Compound & Space group & System & Functional & Remark & Result \\
\hline
Ta$_6$ZrRu & I4/mmm, tetragonal & - & PET-MAD-S 1.6 (machine-learned potential) & - & elastic constant C44 60.66 GPa; Poisson's ratio (Hill average) 0.339; longitudinal speed of sound in a polycrystal 3.902 km/s; transverse speed of sound in a polycrystal 1.926 km/s; elastic Debye temperature 246.6 K \\
KIrSe$_2$ & R$\bar{3}$m, rhombohedral & - & optB88-vdW & - & elastic Debye temperature 253.0 K \\
Ga4N2PAs & Pmm2 & - & vdW-DF-cx & - & density of states within about 0.2 eV of the Fermi level 0.067 states/eV per atom \\
PbCa$_3$O$_4$ & Pm$\bar{3}$m, cubic & - & DFT-PBEsol & doubtful & static dielectric constant 38.8 \\
CoInRu$_4$ & Pm, monoclinic & on the lattice of CoInNi4 & DFT-PBEsol & - & mean distance to the nearest neighbour 2.453 Å; mean distance from the Ru site to its 12 nearest neighbours 2.567 Å \\
Ta$_4$OsFe$_3$ & P4/mmm, tetragonal & - & AM05 & - & computed band gap 0.00 eV \\
U$_2$Co$_2$Ga & P4/mbm, tetragonal & - & DFT-r2SCAN & doubtful: it includes the strain energy of another functional's geometry & formation energy -0.16 eV/atom \\
ordered Ba$_{0.5}$Sr$_{0.5}$InSb & P$\bar{3}$m1, trigonal & - & DFT-PBEsol & - & formation energy -0.64 eV/atom \\
SrAu$_2$GeO$_4$ & I222, orthorhombic & - & DFT-r2SCAN & - & volume 16.3 Å³/atom \\
LuGa$_2$Al$_2$ & I4/mmm, tetragonal & +2% biaxial strain in the (001) plane & WC & - & density of states within about 0.2 eV of the Fermi level 0.462 states/eV per atom \\
FeCo2Rh & I4/mmm & - & BLYP & - & density of states within about 0.2 eV of the Fermi level 1.559 states/eV per atom; mean Fermi velocity 2.384 10⁵ m/s; spin polarisation near the Fermi level -5.68 %; largest spin moment on one atom 2.458 μB \\
CdZn4SSe4 & I-4m2 & - & Stillinger-Weber (force field) & - & elastic constant C44 35.43 GPa; Poisson's ratio (Hill average) 0.301; longitudinal speed of sound in a polycrystal 4.571 km/s; transverse speed of sound in a polycrystal 2.437 km/s; elastic Debye temperature 284.4 K \\